Calculations on a Si dangling bond bonded to two O atoms and one Si atom near the interface between SiO2 and Si(001) in model 2 (0.9 Å into the amorphous SiO2 from interface 1, total charge 0, reaction: Si-H + NH3 → Si-NH2 + H2) with HISS (remark: one path at one site in one model; not checked against measurements) yield an IS energy vs. isolated neutral passivated site + NH3(g) of -0.05 eV, a relative energy of the transition structure (zero: neutral passivated defect alone + gaseous NH3) of 1.42 eV and a ΔE of the final state (reference: passivated site alone at q = 0 and free NH3) of 0.44 eV.